Simulation summary

Calculations on WCl5 adsorbed on a full inhibitor layer of aniline (bound by aniline → C6H6N* + ½ H2; 4.5 per nm²), less one molecule per cell, on bare TiN(100) (1.78 nm² cell) with r2SCAN+rVV10 (remark: the adsorbed precursor is ionized, so this holds only at about one per cell) yield a minimum interatomic distance between Cl of the adsorbed molecule and H of the inhibitor layer of 2.80 Å, a height of the precursor's W relative to the undisturbed layer's topmost non-H atom of 1.7 Å and a net charge of the adsorbed molecule by Bader charge analysis of -0.57 e.

With r2SCAN+rVV10, we obtain for MoCl5 adsorbed on a full inhibitor layer of (dimethylamino)trimethylsilane (bound by SiMe3(NMe2) + H* → SiC3H9* + C2H7N; 2.8 per nm²) on amorphous SiO2 with 4.1 OH per nm² (1.45 nm² cell) (remark: one patch of a glass that a learned potential made; the slab has a lower form) a minimum interatomic distance between Cl of the adsorbed molecule and H of the inhibitor layer of 2.87 Å, a height of the precursor's Mo relative to the undisturbed layer's topmost non-H atom of 1.3 Å and a net charge of the adsorbed molecule by Bader charge analysis of -0.01 e.